First-principles data

Within DFT (PBEsol), a nanosheet of Ta$_3$BrCl$_7$ is found to have a mean distance to the nearest neighbour of 2.469 Å, a height between the outermost atoms of 3.478 Å, a lattice constant a of 6.724 Å, a mean distance from Br to its 2 nearest neighbours of 2.725 Å and a mean distance from Cl to its 2 nearest neighbours of 2.456 Å.

Within r2SCAN meta-GGA, the (110) surface of PdNiSi2 [Pmm2] (9.1 Å film) is found to have a mean distance to the nearest neighbour of 2.342 Å, a distance between the film's outermost nuclei of 6.954 Å and a shortest distance between two atoms of 2.273 Å.

The (11-20) surface of SnSeTe [P3m1] (6.2 Å film) was studied in DFT (PBEsol), where its mean distance to the nearest neighbour equals 2.690 Å, its distance between the film's outermost nuclei equals 4.925 Å and its shortest distance between two atoms equals 2.619 Å.

Within DFT (PBEsol), a (001)-oriented rutile stannic oxide surface [P4$_2$/mnm] (film 8.0 angstroms in thickness) is found to have a mean distance to the nearest neighbour of 2.008 Å, a distance between the film's outermost nuclei of 6.658 Å and a shortest distance between two atoms of 1.968 Å.

Within DFT (PBEsol), a (100)-oriented tetragonal In$_5$N$_2$P$_2$As surface [I$\bar{4}$m2] (film 7.9 angstroms in thickness) is found to have a mean distance to the nearest neighbour of 2.303 Å, a distance between the film's outermost nuclei of 7.379 Å and a shortest distance between two atoms of 2.121 Å.

a (11$\bar{2}$0)-oriented rhombohedral CdZnSe$_2$ surface [R3m] (film 4.1 angstroms in thickness) was studied in r2SCAN meta-GGA, where its mean distance to the nearest neighbour equals 2.430 Å, its distance between the film's outermost nuclei equals 2.702 Å and its shortest distance between two atoms equals 2.371 Å.

a (11$\bar{2}$0)-oriented rhombohedral BaSrF$_2$I$_2$ surface [R$\bar{3}$m] (film 8.5 angstroms in thickness) was studied in DFT (PBEsol), where its mean distance to the nearest neighbour equals 2.831 Å, its distance between the film's outermost nuclei equals 8.023 Å and its shortest distance between two atoms equals 2.318 Å.

Within DFT (PBEsol), a (10$\bar{1}$0)-oriented hexagonal hafnium mononitride surface [P6$_3$/mmc] (film 10.8 angstroms in thickness) is found to have a mean distance to the nearest neighbour of 2.212 Å, a distance between the film's outermost nuclei of 9.507 Å and a shortest distance between two atoms of 2.167 Å.

The (100) surface of GeSiO4 [P21] (13.2 Å film) was studied in DFT (PBE), where its mean distance to the nearest neighbour equals 1.645 Å, its distance between the film's outermost nuclei equals 10.83 Å and its shortest distance between two atoms equals 1.545 Å.

a (001)-oriented orthorhombic SrPtIn$_2$ surface [Cmcm] (film 7.9 angstroms in thickness) was studied in DFT (PBEsol), where its mean distance to the nearest neighbour equals 2.809 Å, its distance between the film's outermost nuclei equals 6.796 Å and its shortest distance between two atoms equals 2.726 Å.

Within DFT (PBEsol), a (110)-oriented MgAgAs-type LuAuSn surface (film 9.3 angstroms in thickness) is found to have a mean distance to the nearest neighbour of 2.803 Å, a distance between the film's outermost nuclei of 7.361 Å and a shortest distance between two atoms of 2.743 Å.

The (110) surface of zinc-blende CdS [F-43m] (6.2 Å film) was studied in DFT (PBEsol), where its mean distance to the nearest neighbour equals 2.466 Å, its distance between the film's outermost nuclei equals 4.393 Å and its shortest distance between two atoms equals 2.443 Å.

A nanosheet of rhombohedral boron nitride (5-layer slab) was studied in rev-vdW-DF2, where its mean distance to the nearest neighbour equals 1.449 Å, its height between the outermost atoms equals 13.06 Å and its mean spacing of the layers equals 3.264 Å.

Within r2SCAN meta-GGA, a (0001)-oriented rhombohedral Ti$_3$N$_2$ surface [R$\bar{3}$c] (film 7.2 angstroms in thickness) is found to have a mean distance to the nearest neighbour of 1.982 Å, a distance between the film's outermost nuclei of 6.442 Å and a shortest distance between two atoms of 1.906 Å.

a (010)-oriented monoclinic Sn$_5$Sb surface [Cm] (film 9.1 angstroms in thickness) was studied in DFT (PBE), where its mean distance to the nearest neighbour equals 3.028 Å, its distance between the film's outermost nuclei equals 6.300 Å and its shortest distance between two atoms equals 3.002 Å.

a (11$\bar{2}$0)-oriented trigonal Zn$_3$S$_2$Se surface [P3m1] (film 7.7 angstroms in thickness) was studied in DFT (PBEsol), where its mean distance to the nearest neighbour equals 2.291 Å, its distance between the film's outermost nuclei equals 6.442 Å and its shortest distance between two atoms equals 2.251 Å.

The (001) surface of B20 RuGe [P213] (9.7 Å film) was studied in DFT (PBEsol), where its mean distance to the nearest neighbour equals 2.454 Å, its distance between the film's outermost nuclei equals 8.051 Å and its shortest distance between two atoms equals 2.435 Å.

A (111) slab of ceria (cerium(IV) oxide) (film 9.5 angstroms in thickness) was studied in DFT (PBE), where its mean distance to the nearest neighbour equals 2.341 Å, its distance between the film's outermost nuclei equals 7.803 Å and its shortest distance between two atoms equals 2.332 Å.

a (110)-oriented orthorhombic MgZnTe$_2$ surface [Pmc2$_1$] (film 3.9 angstroms in thickness) was studied in DFT (PBE), where its mean distance to the nearest neighbour equals 2.643 Å, its distance between the film's outermost nuclei equals 2.007 Å and its shortest distance between two atoms equals 2.607 Å.

A sheet of ZrNBr [R-3m] (1 layer) was studied in PBE+D3(BJ), where its mean distance to the nearest neighbour equals 2.392 Å, its height between the outermost atoms equals 6.572 Å and its lattice constant a equals 3.635 Å.

Within rev-vdW-DF2, a nanosheet of 2H-tungsten telluride (1 layer thick) is found to have a mean distance to the nearest neighbour of 2.735 Å, a height between the outermost atoms of 3.636 Å and a lattice constant a of 3.538 Å.

Within DFT-LDA, a (100)-oriented orthorhombic Ti$_2$Ni$_2$GeSi surface [Pmn2$_1$] (film 7.3 angstroms in thickness) is found to have a mean distance to the nearest neighbour of 2.340 Å, a distance between the film's outermost nuclei of 5.934 Å and a shortest distance between two atoms of 2.228 Å.

Within DFT-LDA, the (110) surface of TiAg [P4/nmm] (6.0 Å film) is found to have a mean distance to the nearest neighbour of 2.734 Å, a distance between the film's outermost nuclei of 4.024 Å and a shortest distance between two atoms of 2.687 Å.

Within DFT (PBEsol), a (10$\bar{1}$0)-oriented zinc(II) oxide surface (film 11.2 angstroms in thickness) is found to have a mean distance to the nearest neighbour of 1.921 Å, a distance between the film's outermost nuclei of 9.369 Å and a shortest distance between two atoms of 1.847 Å.